tetragonal ordered Hf0.5Ti1.5CN in P4/mmm by rev-vdW-DF2 => near-Fermi-level density of states (DOS, window half-width ≈ 0.2 eV) 0.323 states/eV per atom
orthorhombic LiPr2S3H in Immm by DFT (PBEsol) => magnetic moment per atom 0.57 Bohr magnetons per atom